Simulation summary

MgScNi4 [F-43m], neutral Ni vacancy, 24-atom cell / HSE06 / D(E) averaged from about 0.4 eV below to about 0.4 eV above E_F: 0.514 states/eV per atom
LaCoBN [P4/nmm] / r²SCAN+SOC / D(E) averaged from about 0.4 eV below to about 0.4 eV above E_F: 0.297 states/eV per atom
Ag4Cu3 [R-3m], neutral vacant Cu site (Va_Cu) (next to 12 Cu), calculated in a cell of 28 atoms / PBEsol / D(E) averaged from about 0.4 eV below to about 0.4 eV above E_F: 0.288 states/eV per atom
MgZr12Al3 [P4/mmm], In substituting for Al (site 2 of 2), 1 in 6 / PBEsol / D(E) averaged from about 0.4 eV below to about 0.4 eV above E_F: 0.892 states/eV per atom
Pt4InP [P4/mmm], neutral vacant In site (Va_In), calculated in a cell of 24 atoms / r2SCAN / D(E) averaged from about 0.4 eV below to about 0.4 eV above E_F: 0.357 states/eV per atom
HfRe2 [P63/mmc] / AM05 / D(E) averaged from about 0.4 eV below to about 0.4 eV above E_F: 0.860 states/eV per atom
Sr5Ag2In [Fmmm], neutral vacant In site (Va_In), calculated in a cell of 32 atoms / r²SCAN+SOC / D(E) averaged from about 0.4 eV below to about 0.4 eV above E_F: 0.751 states/eV per atom
PtCuAl6 [Pmmm] / HSE06 (remark: doubtful) / D(E) averaged from about 0.4 eV below to about 0.4 eV above E_F: 0.316 states/eV per atom
ScZr6N8 [Fm-3m], neutral vacant N site (Va_N) (6-fold site), calculated in a cell of 30 atoms / PBEsol / D(E) averaged from about 0.4 eV below to about 0.4 eV above E_F: 0.177 states/eV per atom
IrSn2 [Fm-3m], Pt-for-Ir substitution (Pt_Ir), substituted fraction x = 1/8 / LDA / D(E) averaged from about 0.4 eV below to about 0.4 eV above E_F: 0.431 states/eV per atom
PtAuBi6 [C2/m], neutral vacant Pt site (Va_Pt), calculated in a cell of 32 atoms / HSE12 / D(E) averaged from about 0.4 eV below to about 0.4 eV above E_F: 0.386 states/eV per atom
Ta6PtSn [Pm-3] / LAK / D(E) averaged from about 0.4 eV below to about 0.4 eV above E_F: 0.999 states/eV per atom
ZrIrSn [P-62c], Au substituting for Ir (10-fold site), 1 in 12 / vdW-DF-cx / D(E) averaged from about 0.4 eV below to about 0.4 eV above E_F: 0.361 states/eV per atom
Ir4Rh5 [I4/mmm], neutral interstitial O atom (O_i), calculated in a cell of 27 atoms / r2SCAN / D(E) averaged from about 0.4 eV below to about 0.4 eV above E_F: 1.195 states/eV per atom
MoPt2SiGe2 [Pmc2_1], neutral interstitial C atom (C_i), calculated in a cell of 24 atoms / SCAN+rVV10 / D(E) averaged from about 0.4 eV below to about 0.4 eV above E_F: 0.266 states/eV per atom
Hf4Nb2Al3C3 [C2/c], neutral interstitial H atom (H_i), calculated in a cell of 24 atoms / r2SCAN / D(E) averaged from about 0.4 eV below to about 0.4 eV above E_F: 0.290 states/eV per atom